r2SCAN on HSE06 geometries predicts that a magnesium atom occupying an aluminum lattice site neighboring a magnesium atom occupying an aluminum lattice site (Mg(Al)–Mg(Al)) in AlN (charge +1, spin 3/2, about C1 symmetry, nucleus: N with 3 Al at 1.90 to 1.94 Å and 1 Mg at 2.13 Å, 3.46 Å from the atom with the most spin) (remark: in a test radical the isotropic part was over 25% off the all-electron value) has an isotropic hyperfine parameter A_iso of ¹⁴N of 10.2 MHz and a nitrogen-14 anisotropic hyperfine parameter (A∥ − a)/2 of 9.00 MHz.

RPBE//rev-vdW-DF2 predicts that the dissociation of adsorbed CH2OH into adsorbed HCHO and H on the Si/Ti-terminated Ti5Si3(0001) surface (remark: the program warned about an electronic state) has an energy barrier for the surface reaction from the adsorbed initial state of 0.61 eV.

DFT (r2SCAN) predicts that F2Mg (space group P42/mnm) (rutile-type structure, in tension along [001], other stresses relaxed) (remark: past the first instability in r2SCAN) has a volume change at 35% tensile strain of 18.9 %, a volume change at 37.5% tensile strain of 20.7 % and a volume change at 40% tensile strain of 22.3 %.

r2SCAN+rVV10 predicts that the reaction O-H* + O-GaEt2* → (O)2GaEt* + C2H6 (later ligand exchange; following O-H* + GaEt3 → O-GaEt2* + C2H6; the grafted Ga is bonded to two O of the surface) on amorphous InGaZnO4 with 6.9 OH per nm² (1.16 nm² cell) (remark: not checked against measurements; includes a rearrangement after desorption; one patch of a glass that a learned potential made) has a ΔE_des of the gaseous product of -0.87 eV.

r2SCAN+rVV10 predicts that the reaction Si-Si + H2 → Si-H + H-Si of one molecule with one Si-Si bond in amorphous Si44O66 (SiOₓ, x = 1.5) (at one 2.36 Å bond picked for a low transition state, with the attacked Si bonded to 2 O and 2 Si, and the leaving Si to 2 O and 2 Si at angles of 97°, 115° and 117° to the bond) (remark: barely checked against measurements; the glass is a bond-switching model; other bonds change too; probably about 0.2 eV too low, to judge by coupled cluster on molecules; the highest of 2 saddles) has a TS energy (relative to the isolated molecule and bare glass) of 1.76 eV and a barrier height from the molecule's lowest-energy configuration adjacent to the bond of 1.43 eV.

r2SCAN ΔSCF on r2SCAN+rVV10 geometries predicts that an F atom (in F6Mo; bonded to Mo; one of 4 alike) of reacted MoF6 (split into F5MoO (with O from the slab, on Ga) and F (on Ga)) on hydroxylated β-Ga2O3(010), with 5.8 terminal OH and 5.8 bridging OH per nm² (coverage 0.73 per nm²) (remark: not checked against measurements; other products may be lower) has a F 1s binding energy minus that of F bonded to Mo in gaseous MoF6 of -3.42 eV, an initial-state term of ΔE_B(F 1s) relative to F attached to Mo in MoF6 gas of -2.50 eV and a final-state relaxation contribution to the F 1s chemical shift from fluorine bonded to molybdenum in the free MoF6 molecule of -0.92 eV.

RPBE gives Y at the Σ5 (210)[001] symmetric tilt grain boundary in bcc Mo (one solute atom per 0.89 nm²) (remark: the same calculation in r2SCAN missed its lab check) a ΔE_seg for the most stable segregation site, bulk Mo substitutional reference (negative = attractive) of -1.42 eV.

RPBE+D4 predicts that volume diffusion of tungsten in ruthenium (remark: the same calculation in r2SCAN missed its lab check) has an energy barrier for migration of the pair formed by W on a Ru site and a Ru vacancy of 2.44 eV.

hybrid DFT (HSE06) gives a gold atom occupying a beryllium lattice site (Au(Be)) in α-BeO a zero-phonon energy for electron capture at a centre of charge 0 of 6.19 eV, a relaxation energy E_rel (electron capture, initial charge 0) of 1.25 eV, an average phonon energy for electron capture in charge state 0 of 95 meV, a lower bound on the Huang–Rhys factor S for electron capture in charge state 0 of 13.1, a classical CC-diagram barrier to nonradiative electron trapping by a defect of charge 0 of 4.91 eV and an emission peak energy for radiative electron capture in charge state 0 of 4.95 eV.

rev-vdW-DF2 predicts that the Si-terminated TaSi2(10-12) slab with Nb substituted at one Si site 0.4 Å below the surface has a vertical position of Nb above the clean surface's outermost atoms of -0.06 Å, a shift of Nb from its lattice site of 0.40 Å, a shortest Nb–Si distance of 2.60 Å, a shortest Nb–Ta distance of 2.76 Å, an atoms-in-molecules (AIM) charge of niobium of 0.41 e and a maximum host-atom displacement Δr_max of 0.28 Å.

DFT (r2SCAN) predicts that a molybdenum atom occupying a gallium lattice site (Mo(Ga)) in GaP (in its lowest form at each charge) (remark: not checked against measurements) has an elastic dipole P at charge -1, Fermi level at the valence band maximum, with P_ij = P δ_ij (positive for expansion of the host) of 0.5 eV.

DFT (r2SCAN) predicts that interstitial Pt at the perfect 60° dislocation in Si (space group Fd-3m) (Burgers vector 1/2⟨110⟩, line along ⟨110⟩, glide plane (111), core structure: glide set, with a 5/7 ring and its core atoms paired along the line, one defect per 15.4 Å of line) has a Pt nearest-neighbour distance at the dislocation core (q = 0) of 2.33 Å, a Loewdin partial charge of the platinum atom at the dislocation core, for overall defect charge 0 of 0.28 e, a separation between the most favourable binding site and the centre of the dislocation core in charge state 0 of 1.7 Å and an excess Voronoi volume, in the undecorated dislocation core, of the lowest-energy site for defect charge 0 of 3.6 %.

harmonic transition-state theory on RPBE//rev-vdW-DF2 gives the reaction SiH3Cl* → SiH2Cl* + H* on Si-terminated IrSi(011) (axes b < a < c) precovered with 8.9 Cl per nm² (1.57 nm² cell) (remark: the saddle has no imaginary mode on a rigid slab; DFT didn't follow the whole path; the reactant is unbound in this method, so this means little) a log10 of the forward rate coefficient in s⁻¹ at 200 °C of -4.8, a log10 of the forward rate coefficient in s⁻¹ at 300 °C of -2.1 and a log10 of the forward rate coefficient in s⁻¹ at 400 °C of -0.2.

DFT (r2SCAN) gives the 12 Zn atoms in amorphous InGaZnO_x (In/Ga/Zn molar ratio 3/2/1) (defect-free, quenched sample 4) (remark: such values missed their lab check; a learned potential made the glass) an all-site mean magnitude of C_Q (eQV_zz/h) for ⁶⁷Zn of 20.5 MHz, a mean absolute ⁶⁷Zn quadrupolar coupling constant C_Q over the 7 sites coordinated by 4 O atoms of 24.6 MHz and a mean absolute ⁶⁷Zn quadrupolar coupling constant C_Q over the 5 sites coordinated by 5 O atoms of 14.7 MHz.

r2SCAN+rVV10 with HSE06 band edges predicts that a bismuth atom occupying an antimony lattice site (Bi(Sb)) in ordered AlSb0.75As0.25 (space group P-43m) (an ordered alloy) has an only stable charge state q of 0.00 e.

DFT (r2SCAN) predicts that As-site Br in cubic Al3As4In (space group P-43m) (alloy with ordered site occupancies) has a nearest-neighbour distance d_NN of Br (neighbour: Al), charge 0 of 2.47 Å and an off-center displacement of Br (charge state 0) of 0.98 Å.

r2SCAN with a full core hole predicts that an O atom (neighbours Ga at 1.81 Å (which has 4 O), In at 2.11 Å (6 O), In at 2.15 Å (5 O)) in amorphous InGaZnO_x (In/Ga/Zn molar ratio 2/3/1) (defect-free, quenched sample 8, 1 eV broadening, energy scale calibrated to ZnO's measured peak) (remark: not checked against measurements; a learned potential made the glass) has an O K-edge absorption cross section at the 1st of 4 peaks of 1.21 Mb, a σ_abs at O K-edge peak 2 of 4 of 0.73 Mb, a photoabsorption cross-section σ at the 3rd of 4 O K-edge peaks of 0.55 Mb and a photoabsorption cross-section σ at O K-edge peak 4 of 4 of 0.29 Mb.

hybrid DFT (HSE06) gives B on Si's site next to S on C's site in 4H-SiC (space group P63mc) (4H polytype, charge 0, spin 1/2, on the hexagonal site of C and the hexagonal site of Si, about Cs symmetry, nucleus: Si with 3 C at 1.83 to 1.84 Å and 1 S at 2.23 Å, with the most spin) (remark: the cell is far too small for this state; sensitive to the k-mesh; the isotropic part lacks core polarization) an isotropic hyperfine interaction with the ²⁹Si nucleus of -25.6 MHz and a ²⁹Si anisotropic hyperfine parameter b (with A∥ = a + 2b) of -14.6 MHz.

r2SCAN+rVV10 predicts that one scandium atom on an unsupported 1T-phase PtS2 monolayer with one sulfur vacancy on the upper side (remark: this method missed its lab check; at its deepest site the atom has taken the place of one Pt, which it pushed off; a lower state that displaces an atom of the sheet isn't counted) has an E_b at the lowest-energy site, relative to the free atom (positive = bound) of 6.27 eV, an energy at the most stable site relative to bulk Sc of -2.08 eV and an energy at the most stable site relative to an adatom on the pristine sheet of -1.68 eV.

RPBE on r2SCAN+rVV10 geometries predicts that a shorted capacitor of polar (Pca21) Hf0.5Zr0.5O2 (001) between Mo(110) electrodes (8 cation planes thick, ordered alloy, bcc Mo strained to fit the film, abrupt single-domain model, polarization counted from cubic fluorite, with 1 O removed for each outermost cation at its top interface, at the bottom electrode) (remark: the same calculation in r2SCAN+rVV10 missed its lab check; includes any change in the interface's bonding) has an electron barrier change ΔΦ_n upon polarization switching (away from the electrode minus toward it) of -0.22 eV.

LDA + Kubo-Greenwood on PBEsol geometries predicts that anti-site disordering in SiTi (space group Pnma) (long-range order parameter 0.75, where 1 is ordered and 0 random, begun with parallel moments, atoms at rest, averaged over directions, two spin channels in parallel) (remark: not checked against measurements; spin mixing could raise it; may be somewhat high, as the method gives the perfect crystal a resistivity too; the host has few or slow carriers, so it may be off severalfold; the lattice partly rebuilt itself on relaxing; a cell changed shape, which a film might not allow; relaxed without spin) has a ρ_0 of 185 μΩ-cm.

PBE0-D3(BJ)//ωB97X-D3(BJ) gives gaseous W(CO)5(PH3) (name: pentacarbonyl(phosphine)tungsten) (remark: not checked against measurements) an EA_ad (anion is a loosely bound fragment complex) of 0.69 eV and a vertical photodetachment energy of the anion (loosely associated fragments) of 2.30 eV.

hybrid DFT (HSE06) gives a cadmium atom occupying a gallium lattice site neighboring an iron atom occupying a gallium lattice site (Cd(Ga)–Fe(Ga)) in GaN (charge -1, spin 5/2, about Cs symmetry, nucleus: Ga with 4 N at 1.94 to 1.95 Å, 3.17 Å from the atom with the most spin, mean of 2 alike, the lower in isotropic coupling's size of 2 such) (remark: the isotropic part lacks core polarization) a ⁶⁹Ga isotropic hyperfine coupling of 5.75 MHz and an axial hyperfine coupling constant b of ⁶⁹Ga (with A∥ = a + 2b) of 0.83 MHz.

DD-RSH-CAM gives a nitrogen atom occupying a tellurium lattice site (N(Te)) in tellurobismuthite (Bi2Te3) (on the 6c site with 3 Bi + 2 Te neighbours at a mean 3.36 Å) a nearest-neighbour distance d_NN of N (neighbour: Bi), charge -1 of 2.23 Å and an off-center displacement of N (charge state -1) of 0.97 Å.

hybrid DFT (HSE06) predicts that a sulfur atom occupying an oxygen lattice site neighboring a silicon atom occupying a hafnium lattice site (S(O)–Si(Hf)) in monoclinic HfO2 (space group P21/c) (charge +1, spin 1/2, on the O site with 4 Hf at a mean 2.20 Å, about C1 symmetry, nucleus: O with 3 Hf at 2.03 to 2.15 Å, 3.14 Å from the atom with the most spin) (remark: this charge is never the stable one) has an a_iso(¹⁷O) of -6.18 MHz, a ¹⁷O dipolar hyperfine coupling T (A∥ = a_iso + 2T) of -3.91 MHz, an e²qQ/h for ¹⁷O of -0.65 MHz, a η of 0.57, a net unpaired spin inside the atomic Voronoi polyhedron of 0.027 electrons and an integrated s spin density inside the atomic PAW sphere of 0.001 electrons.

r2SCAN ΔSCF on r2SCAN+rVV10 geometries gives an N atom (in H3N2; bonded to H and N, and to 2 W of the surface) of the adsorbed product of the step N2H4 → NHNH2* + H* (N2H4 dissociates at a bond to H) on pristine tungsten (110) substrate (coverage 0.88 per nm²) (remark: not checked against measurements; the product may have lower forms) an E_B(N 1s) + Φ(adsorbate-free surface) − E_B(N 1s, N bonded to 2 H and N in N2H4 gas) of -1.53 eV, an initial-state part of the N 1s XPS chemical shift relative to nitrogen with 2 H and one N as bonded neighbors in N2H4 vapor (work function of the surface before adsorption added) of 2.49 eV and a final-state part of ΔBE(N 1s) vs. N bonded to 2 H and N in N2H4(g) (work function Φ of the adsorbate-free surface added) of -4.02 eV.

DFT-LDA predicts that wurtzite Zn0.67Mg0.33O with Ga on 4.17% of the cation sites and compensating vacancies on 2.08% of the cation sites (stress-free, one quasi-random Zn29Mg16Ga2O48 cell) (remark: not checked against measurements) has a squared thickness-mode coupling factor k_t² of 13.5 %.

r2SCAN+rVV10//rev-vdW-DF2 gives Hf(N(CH3)2)3(NH)* → Hf(N(CH3)2)3* + NH* on Hf/N-terminated HfN(100) (remark: this method puts whole depositions too far uphill) an energy change of the surface reaction, each species adsorbed on its own of 1.89 eV.

RPBE//rev-vdW-DF2 predicts that the reaction 1/2 [ScCl3]2(g) + 5/2 SiH2Cl2(g) → ScSi(s) + 3/2 SiHCl3(g) + 7/2 HCl(g) (remark: this method missed its lab check, putting depositions too far uphill) has an electronic contribution to the reaction energy of 3.91 eV, a thermodynamic driving force as ΔG of reaction at 200 °C, each gas at 1 bar of 2.85 eV, a thermodynamic driving force as ΔG of reaction at 300 °C, each gas at 1 bar of 2.64 eV and a thermodynamic driving force as ΔG of reaction at 400 °C, each gas at 1 bar of 2.44 eV.

r2SCAN+rVV10 predicts that the etch step *ZnF + *O + HF(g) + HF(g) → *ZnF-F + *O-H + HF(g), where F is shared with Zn and Zn (HF splitting its H-F bond over ZnF and O, with a second HF as the proton's relay) on fluorinated ZnO(10-10) (wurtzite) with an F coverage of 11.9 nm⁻² (at a site with one Zn that starts bonded to O at 1.88, O at 1.93, O at 1.99 and F at 2.05 Å, 1.34 nm² cell) (remark: the saddle covers only a later part of the step; the saddle may be that of another motion; the surface is metastable, as it has a lower form) has a zero-point correction to the activation barrier (from the start of the path) of -0.01 eV and a change in zero-point energy from the separated reactants to the transition state of 0.18 eV.

r2SCAN ΔSCF on r2SCAN+rVV10 geometries predicts that a surface Ti atom (bonded to 5 O, and to O of the adsorbate; 1.3 Å below the adsorbate-free surface's top heavy atom; one of 2 alike) beside reacted acetic acid (split into C2H3O2 (on Ti) and H (on O)) on clean rutile TiO2(110) (coverage 0.87 per nm²) (remark: other products may be lower; less sure, as electrons probably drifted into a level that the hole pulls down; less sure for a transition metal in a compound) has an E_B(Ti 2p3/2) − E_B(substrate Ti 2p3/2) of 0.20 eV and a final-state contribution to the Ti 2p3/2 core-level shift relative to the substrate peak of 0.01 eV.

HISS predicts that a Si dangling bond (backed by two Si and one O) with added F near the interface of HfO2/SiO2 on Si(001) (model 2) (0.6 Å into the Si from interface 1, the upper (001) face of Si against SiO2) (remark: one site in one model; shallow levels aren't counted; a lower structure may be missing) has a q for all E_F within the Si band gap of 0.00 e.